First-principles data

rev-vdW-DF2//r2SCAN+rVV10 run on clean ruthenium (0001) surface, reaction AlCl3 → AlCl2* + Cl* at a full inhibitor layer of (dimethylamino)trimethylsilane (bound by SiMe3(NMe2) → SiC5H14N* + ½ H2; 1.9 per nm²), 1.57 nm² supercell (remark: not checked against measurements; the inhibitors move aside, over an unknown barrier) finished: ΔE, separated reactants → adsorbed products = -1.85 eV
rev-vdW-DF2 run on CH2CN dissociation into CH2 and CN on the Ni-terminated (100) surface of δ-Ni2Si (lattice axes b < a < c) (remark: not checked against measurements) finished: reaction energy relative to isolated adsorbed species, without coadsorbate interactions = 0.38 eV
RPBE//rev-vdW-DF2 run on the reaction MoO((CH3)3CN)* → Mo((CH3)3CN)* + O* on Mo(321) (remark: this method puts whole depositions too far uphill) finished: reaction energy relative to isolated adsorbed species, without coadsorbate interactions = -0.18 eV
rev-vdW-DF2 run on reaction Ti(CH3CH(CH3)O)(NH)* → Ti(CH3CH(CH3)O)N* + H* on N/Ti-terminated TiN(100) (remark: this method puts whole depositions too far uphill) finished: reaction energy relative to isolated adsorbed species, without coadsorbate interactions = 1.04 eV
rev-vdW-DF2//r2SCAN+rVV10 run on amorphous SiO2 functionalized with Si-CH3 at 4.1 groups per nm², etch step (*O)3Si(CH3) + HF(g) → (*O)2SiF(CH3) + *OH (HF breaking the Si-O back bond), at the Si atom initially coordinated to three O at 1.62, 1.64 and 1.67 Å and one C at 1.85 Å, breaking the 1.62 Å bond, 1.45 nm² supercell (remark: not checked against measurements; may include the release of crowding strain; one patch of a glass that a learned potential made; one site of one small amorphous model) finished: E_rxn (product minus isolated reactants) = -0.15 eV
r2SCAN+rVV10 run on clean copper (111) surface, reaction Ru(tmm)(CO)3 → Ru(tmm)(CO)2* + CO* (Ru(tmm)(CO)3 = tricarbonyl(trimethylenemethane)ruthenium) at a full inhibitor layer of CF3COOH (bound by CF3COOH → C2O2F3* + ½ H2; 6.1 per nm²), 1.48 nm² supercell (remark: not checked against measurements; a surface atom is drawn up, over an unknown barrier) finished: ΔE, separated reactants → adsorbed products = 1.82 eV
rev-vdW-DF2//r2SCAN+rVV10 run on amorphous Si3N4 with surface densities of 4.3 NH2 and 4.3 NH per nm², reaction [C6H5S]* + MoCl5 → Cl* + [C6H5S]MoCl4 at a full inhibitor layer of benzenethiol (bound by PhSH + NH2* → C6H5S* + NH3; 3.4 per nm²), less one molecule per cell,, 1.16 nm² supercell (remark: not checked against measurements; its edge-sharing tetrahedra may be unusually reactive; one patch of a glass that a learned potential made; the slab has a lower form) finished: overall reaction energy, separated reactants to separated products = -0.12 eV
r2SCAN+rVV10//rev-vdW-DF2 run on ScI3(ads) → ScI2(ads) + I(ads) on Al3Sc(111) with mixed Al/Sc termination (remark: this method puts whole depositions too far uphill) finished: reaction energy relative to isolated adsorbed species, without coadsorbate interactions = 0.64 eV
optB88-vdW//r2SCAN+rVV10 run on amorphous HfO2 with 6.7 OH per nm², reaction HfCl4 → HfCl3* + Cl* at a full inhibitor layer of butanethiol (bound by BuSH + OH* → C4H9S* + H2O; 3.3 per nm²), 1.19 nm² cell (remark: not checked against measurements; one patch of a glass that a learned potential made) finished: ΔE, separated reactants → adsorbed products = -0.83 eV
RPBE//rev-vdW-DF2 run on CH3CH(CH3)NH* → CH3CH(CH3)N* + H* on the Si-terminated NiSi2(111) surface (remark: not checked against measurements) finished: reaction energy relative to isolated adsorbed species, without coadsorbate interactions = 1.20 eV
RPBE//rev-vdW-DF2 run on ring opening of adsorbed cyclo[CCHCHCHCH] to CHCHCHCHC* on Ir(211) (remark: not checked against measurements) finished: reaction energy relative to isolated adsorbed species, without coadsorbate interactions = -0.46 eV
RPBE//rev-vdW-DF2 run on reaction Rh(CH3C(O)CHC(CH2)O)(acac)2* → Rh(acac)2* + CH3C(O)CHC(CH2)O* on Rh(111), acac: acetylacetonate (remark: this method puts whole depositions too far uphill) finished: reaction energy relative to isolated adsorbed species, without coadsorbate interactions = -0.82 eV
rev-vdW-DF2 run on conversion of surface-bound WCl6 and AlH2 into surface-bound WCl5 and AlH2Cl on W(110) (remark: this method puts whole depositions too far uphill) finished: reaction energy relative to isolated adsorbed species, without coadsorbate interactions = -3.99 eV
r2SCAN+rVV10//rev-vdW-DF2 run on the reaction SiBr2I* → SiBrI* + Br* on Si-terminated hexagonal MoSi2(10-11) (remark: not checked against measurements; the surface itself rearranges) finished: reaction energy relative to isolated adsorbed species, without coadsorbate interactions = -0.89 eV
r2SCAN+rVV10//rev-vdW-DF2 run on H-elimination step cyclo[CH(SiH)CHCHCHCH]* → cyclo[CH(Si)CHCHCHCH]* + H* on a CoSi(100) slab with Co/Si termination (remark: not checked against measurements; the slab's lower magnetic state isn't used) finished: reaction energy relative to isolated adsorbed species, without coadsorbate interactions = 0.36 eV
optB88-vdW//r2SCAN+rVV10 run on a-TiO2 slab with 4.1 surface OH per nm², reaction MoCp2H2 → MoH(C5H5)2* + H* (MoCp2H2 = bis(cyclopentadienyl)dihydridomolybdenum), 1.46 nm² supercell (remark: not checked against measurements; one patch of a glass that a learned potential made) finished: ΔE, separated reactants → adsorbed products = 0.02 eV
rev-vdW-DF2 run on SiH4* + F* → SiH3* + HF* on Si-terminated RhSi(011) (MnP-type, b < a < c) (remark: not checked against measurements) finished: reaction energy relative to isolated adsorbed species, without coadsorbate interactions = 0.57 eV
optB88-vdW//rev-vdW-DF2 run on CH2CHC(O)CHCCHC* + O* → CHCHC(O)CHCCHC* + OH* on Ni(111) (remark: not checked against measurements) finished: reaction energy relative to isolated adsorbed species, without coadsorbate interactions = 0.36 eV
rev-vdW-DF2 run on the reaction C2H4* → CH2CH* + H* on Si-terminated NbSi2(10-12) (remark: not checked against measurements) finished: reaction energy relative to isolated adsorbed species, without coadsorbate interactions = -0.17 eV
rev-vdW-DF2 run on the reaction SiClI* → SiI* + Cl* on Si-terminated C54-TiSi2(111) (remark: not checked against measurements) finished: reaction energy relative to isolated adsorbed species, without coadsorbate interactions = 0.08 eV
optB88-vdW//rev-vdW-DF2 run on decomposition of adsorbed CNH2 to adsorbed NH2 and adsorbed atomic carbon on the Co(0001) surface (remark: not checked against measurements) finished: reaction energy relative to isolated adsorbed species, without coadsorbate interactions = 0.37 eV
HSE06-D3(BJ)//r2SCAN+rVV10 run on bare GaN(10-10), etch step SF4(g) → F (on 1 Ga) + SF3 (on 1 Ga and 1 N) (SF4 breaking its S-F bond), 0.99 nm² cell (remark: not checked against measurements) finished: E_rxn (product minus isolated reactants) = -2.22 eV
RPBE//rev-vdW-DF2 run on the reaction Al(CH3CH(CH2)CH3)2Cl* → Al(CH3CH(CH2)CH3)Cl* + CH3CH(CH2)CH3* on Al-terminated Al3Ti(110) (remark: this method puts whole depositions too far uphill) finished: reaction energy relative to isolated adsorbed species, without coadsorbate interactions = -0.48 eV
RPBE//rev-vdW-DF2 run on the reaction SiH2N(CH3)2* → N(CH3)2* + SiH2* on Ni/Si-terminated NiSi(111) (remark: not checked against measurements) finished: reaction energy relative to isolated adsorbed species, without coadsorbate interactions = -0.18 eV
optB88-vdW//rev-vdW-DF2 run on COOH* → CO2* + H* on the Si-terminated CoSi2(111) surface (remark: not checked against measurements) finished: reaction energy relative to isolated adsorbed species, without coadsorbate interactions = -0.33 eV
r2SCAN+rVV10 run on clean Ge(001)-2×1, strained by −3.0% in its plane, reaction BH3(g) → BH2* + H* (dissociative adsorption) at the two atoms of one dimer (bare Ge and bare Ge), 2.41 nm² cell (remark: not checked against measurements; other bonds change too) finished: energy change on going from the separated reactants to the product = -1.46 eV
rev-vdW-DF2 run on the reaction Ta(CH3NCH2)(N(CH3)2)* → Ta(N(CH3)2)* + CH3NCH2* on N-terminated ε-TaN(10-11) (remark: this method puts whole depositions too far uphill) finished: reaction energy relative to isolated adsorbed species, without coadsorbate interactions = -0.06 eV
optB88-vdW//rev-vdW-DF2 run on CH3NCH2* dissociation to CH3NCH* and H* on the Mo/N termination of β-Mo2N(001) (remark: not checked against measurements) finished: reaction energy relative to isolated adsorbed species, without coadsorbate interactions = -0.01 eV
RPBE//rev-vdW-DF2 run on the reaction RhF6* + AlI3* → RhF5* + AlFI3* on Al/Rh-terminated RhAl(110) (remark: this method puts whole depositions too far uphill; an adsorbate has partly split) finished: reaction energy relative to isolated adsorbed species, without coadsorbate interactions = -4.32 eV
rev-vdW-DF2//r2SCAN+rVV10 run on otherwise H-terminated Si(001)-(2×1) with rebonded SB steps, reaction AsH2* + H* → AsH* + H2(g) (elimination from an adsorbed fragment; the group's H leaves with the other site's H) at two neighbouring rebonded atoms at a step's foot (Si-AsH2 and Si-H), 4.73 nm² surface cell (remark: not checked against measurements; its electronic state is in doubt; the path's product lies well above the lowest) finished: net reaction energy to the desorbed, separated products = 2.00 eV, desorption energy of the gas-phase product = 0.04 eV